NbPt₆Cu₅ [Cmmm]; DFT (r2SCAN); calculated E_gap 0.0 eV
stibivanite-2M (VSb₂O₅); hybrid DFT (HSE06); calculated E_gap 3.6 eV
CsRb₂I₃ [P3̄m1]; hybrid DFT (HSE06); calculated E_gap 4.9 eV
C3H8O6P2Zn [P21/c]; hybrid DFT (HSE06); calculated E_gap 7.1 eV
SnF3 [P42/mcm]; DFT (r2SCAN); calculated E_gap 3.3 eV
Ba₂PbUO₆ [Fm3̄m]; hybrid DFT (HSE06); calculated E_gap 2.6 eV
smithsonite (ZnCO3) [R-3c]; GW (G₀W₀@r2SCAN); calculated E_gap 6.9 eV
Fe₂CoAl [P4mm]; DFT (r2SCAN); calculated E_gap 0.0 eV
Be₂Cm₂GeO₇ [P4̄2₁m]; hybrid DFT (HSE06); calculated E_gap 5.2 eV
divanadium trisulfide [P2₁/c]; hybrid DFT (HSE06); calculated E_gap 0.3 eV
Sr₈ON₄ [F4̄3m]; hybrid DFT (HSE06); calculated E_gap 0.8 eV
yttrium(III) fluoride [Cmcm]; DFT (r2SCAN); calculated E_gap 8.4 eV
SrCuTiSe3 [Cmcm]; hybrid DFT (HSE06); calculated E_gap 1.3 eV
Li2YCl5 [Cmcm]; hybrid DFT (HSE06); calculated E_gap 5.7 eV
La2C2S [C2/c]; hybrid DFT (HSE06); calculated E_gap 0.0 eV
Na2Pd(NO3)4 [P21/c]; hybrid DFT (HSE06); calculated E_gap 3.9 eV